Calculated properties

- Hf₂ZrSiC₄(112̄0) (space group P3m1), 5.2 Å thick film: r²SCAN surface energy 1.93 J m-2
- SrAuBi₂(100) (space group P4/nmm), 4.7 Å thick film: GGA-PBEsol surface energy 0.52 J m-2
- HgZn₂S₂Se(112̄0) (space group P3m1), 4.0 Å thick film: SCAN+rVV10 (remark: doubtful: it includes the strain energy of another functional's geometry) surface energy 0.37 J m-2
- Pb₆S₅Te(010) (space group C2/m), 12.8 Å thick film: HSE surface energy 0.25 J m-2
- La5IrGa2 (space group Pbam), (100) surface, 7.9 Å film: r²SCAN surface energy 0.73 J m-2
- Sc6Sn2Si (space group P-62m), (10-10) surface, 6.6 Å film: r2SCAN+SOC (remark: doubtful: it includes the strain energy of another functional's geometry) surface energy 1.38 J m-2
- TiW₂Mn(110) (space group F4̄3m), 6.5 Å thick film: PBEsol+SOC surface energy 3.15 J m-2
- LaCuAlSi₂(100) (space group I4̄m2), 4.1 Å thick film: HSEsol (remark: doubtful: it includes the strain energy of another functional's geometry) surface energy 1.35 J m-2
- YZn₂Sn₂(001) (space group Cmcm), 6.5 Å thick film: GGA-PBEsol surface energy 1.03 J m-2
- Cu2SbTe3 (space group Cc), (010) surface, 14.7 Å film: r²SCAN surface energy 0.11 J m-2
- K₂SCl₄Br₂(101) (space group I4/m), 22.7 Å thick film: GGA-PBEsol surface energy 0.07 J m-2
- Au₂CuIn(100) (space group I4/mmm), 6.3 Å thick film: GGA-PBEsol surface energy 1.00 J m-2
- HoVO4 (space group I41/amd), (100) surface, 7.1 Å film: PBEsol+U+SOC (remark: doubtful: it includes the strain energy of another functional's geometry) surface energy 0.49 J m-2
- CaMnIrGe₂(100) (space group I4̄m2), 4.0 Å thick film: DFT-LDA (remark: doubtful: it includes the strain energy of another functional's geometry) surface energy 1.68 J m-2
- Sr₄SbBr₅(010) (space group C2/m), 9.2 Å thick film: GGA-PBEsol surface energy 0.40 J m-2
- rock salt uranium antimonide(001), 9.1 Å thick film: DFT-LDA surface energy 0.99 J m-2
- SrMgTiPt₂(100) (space group I4̄m2), 6.4 Å thick film: r2SCAN+SOC (remark: doubtful: it includes the strain energy of another functional's geometry) surface energy 1.24 J m-2
- PbN₃Br(010) (space group Pnma), 4.2 Å thick film: HSE surface energy 0.07 J m-2
- Mg₂Au₂Ag(100) (space group P4/mbm), 11.2 Å thick film: PBEsol+D3(BJ) (remark: doubtful: it includes the strain energy of another functional's geometry) surface energy 1.87 J m-2
- CsRb₂MgBr₅(100) (space group Immm), 5.2 Å thick film: r²SCAN surface energy 0.15 J m-2
- Au3Ag2Sn2 (space group C2/m), (110) surface, 7.6 Å film: HSE (remark: doubtful: it includes the strain energy of another functional's geometry) surface energy 0.55 J m-2
- Pb3Sn2Se5 (space group Immm), (100) surface, 8.5 Å film: GAM (remark: doubtful: it includes the strain energy of another functional's geometry) surface energy 0.08 J m-2
- Zr₂Ti₃Ge₄(100) (space group P2₁/c), 13.0 Å thick film: HISS (remark: doubtful: it includes the strain energy of another functional's geometry) surface energy 1.88 J m-2
- ReCr₂O₆(100) (space group P4₂/mnm), 9.0 Å thick film: SevenNet-0 (machine-learned potential) surface energy 1.06 J m-2
- MgZn3O4 (space group C2/m), (001) surface, 11.1 Å film: MACE-MPA-0 (machine-learned potential) surface energy 0.58 J m-2
- Zr₃Te(110) (space group P4/mmm), 5.2 Å thick film: r2SCAN+D3(BJ)-ATM surface energy 1.43 J m-2
- CeTiGe (space group I4/mmm), (100) surface, 6.0 Å film: GGA-PBEsol surface energy 1.57 J m-2
- SrZn₂GeSi(100) (space group I4mm), 4.3 Å thick film: PET-OMAD-S (machine-learned potential) surface energy 0.86 J m-2
- michenerite (PdBiTe), (001) facet, 6.6 Å thick film: GGA-PBEsol surface energy 0.53 J m-2
- Hf₂TiN₂(001) (space group C2/m), 22.5 Å thick film: r²SCAN surface energy 2.46 J m-2
- zirconium monogermanide(010) (space group Cmcm), 10.1 Å thick film: HSEsol+SOC (remark: doubtful: it includes the strain energy of another functional's geometry) surface energy 1.69 J m-2
- V7Co (space group I4/mmm), (100) surface, 4.1 Å film: MEAM (force field) surface energy 2.40 J m-2